We ran r²SCAN on Ca2Pb7F18 in P42/mnm and found that its E_form is -2.92 eV atom⁻¹.